Simulation summary

We ran hybrid DFT (HSE06) on the FeCa₂N₂ (001) surface (C2/m, no. 12) (16.9 Å thick) (remark: not the ground state) and found that its net moment is 0.47 μB/atom.
We ran DFT (PBEsol) on ordered Sr₀.₅Ca₀.₅Ga₂ (F4̄3m, no. 216) and found that its bulk modulus is 51 GPa.
We ran DFT (r2SCAN) on LaYCu2Si2 (P-3m1) and found that its volume is 20.0 Å³/atom.
We ran GFN1-xTB (tight binding) on Al₂In₅NP₆ (Cm, no. 8) and found that its shear modulus (Hill average) is 28.17 GPa, its Young's modulus (Hill average) is 74.46 GPa, its Poisson's ratio (Hill average) is 0.322 and its Vickers hardness (empirical estimate) is 4.253 GPa.
We ran DFT (r2SCAN) on CdZn2Te3 (Cmc21) and found that its volume is 30.6 Å³/atom.
We ran SevenNet-l3i5 (machine-learned potential) on Bi₃Zn₂Ti₂La₄AsO₄ (Fmm2, no. 42) and found that its energy of formation is -1.69 eV/atom.
When CrAl (Imma) is calculated with DFT (PBEsol), the calculated band gap is 0.00 eV.
We ran DFT (r2SCAN) on a neutral C vacancy in Sc3SiC (Pm-3m) (35-atom cell, from the pure elements) and found that its defect formation energy is 2.87 eV.
When ordered Zr₀.₅Ti₁.₅TaGe₂ (Amm2, no. 38) is calculated with AM05 (remark: doubtful: it includes the strain energy of another functional's geometry), the energy of mixing from Ti2TaGe2 and Zr2TaGe2 in the P4/mbm structure is 19.26 meV/atom.
We ran r2SCAN+rVV10+SOC on a sheet of UO₂F₂ (uranyl difluoride) (R3̄m, no. 166) (3 layers thick) and found that its hole mass (harmonic mean over directions) is 3.809 m_e.
When a neutral F vacancy in BaO₂F (R3m, no. 160) (calculated in a cell of 32 atoms) is calculated with hybrid DFT (HSE06) (remark: doubtful: the cells may be in different spin or electronic states, so their differences needn't come from the stated change), the density of states within about 0.4 eV of the Fermi level is 0.403 states/eV per atom.
We ran DFT (PBEsol) on the L12 Rh₃V (111) surface (8.7 Å thick) and found that its density of states within about 0.2 eV of the Fermi level is 1.083 states/eV per atom.
When the Al₅Ni₂Co₂Ru (010) surface (Amm2, no. 38) (8.0 Å thick) is calculated with vdW-DF2, the density of states within about 0.2 eV of the Fermi level is 0.642 states/eV per atom, the spin polarisation near the Fermi level is 0.29 % and the largest spin moment on one atom is 0.076 μB.
When the Mg₃SSe₂ (100) surface (Immm, no. 71) (9.5 Å thick) is calculated with r2SCAN+D4, the calculated band gap is 1.60 eV.
We ran DFT (PBEsol) on vanadium replacing Bi in rhombohedral perovskite AlBiO₃ (1-in-8 replacement) and found that its net spin moment of the cell is 2 μB and its largest spin moment on one atom is 1.622 μB.
We ran DFT (r2SCAN) on the HfAg₂BaSe₄ (100) surface (I222, no. 23) (10.0 Å thick) and found that its surface energy is 0.38 J/m2.
We ran DFT (PBEsol) on the Cd₂OS (110) surface (I4̄2d, no. 122) (3.9 Å thick) (remark: doubtful: this method may have relaxed the cell to another structure than the given one) and found that its ionization energy is 6.00 eV.
When the (11-20) surface of Nb2VWC3 (R3m) (6.1 Å film) is calculated with DFT (PBEsol), the surface energy is 3.20 J/m2.
When the GaZnAg₂Ca₄ (112̄0) surface (R3̄m, no. 166) (5.1 Å thick) is calculated with DFT (r2SCAN), the mean distance to the nearest neighbour is 2.963 Å, the distance between the film's outermost nuclei is 2.923 Å and the shortest distance between two atoms is 2.929 Å.
When the GaCuZr (100) surface (Pnma, no. 62) (6.5 Å thick) is calculated with hybrid DFT (HSE06) (remark: doubtful: it includes the strain energy of another functional's geometry), the surface energy is 2.13 J/m2.
We ran hybrid DFT (HSE06) on Sr replacing Ca in CaSO₄ (calcium sulphate) (I4₁/a, no. 88) (1-in-8 replacement) (remark: doubtful: it includes the strain energy of another functional's geometry) and found that its substitution energy is -0.16 eV.
We ran WC on the Sn₂CaK₂S₄ (100) surface (C2/m, no. 12) (13.0 Å thick) and found that its ionization energy is 3.91 eV.
We ran PET-OMat-S (machine-learned potential) on Ba substituting for La in MgLa2SnO6 (R-3) (1 in 6) and found that its substitution energy is 3.44 eV.
When a neutral O vacancy (site 2 of 2) in PtNiPb2O6 (R3) (40-atom cell) is calculated with DFT (PBEsol) (remark: not the ground state), the density of states within about 0.4 eV of the Fermi level is 0.464 states/eV per atom, the spin polarisation near the Fermi level is -1.25 %, the net spin moment of the cell is 5.488 μB and the largest spin moment on one atom is 1.294 μB.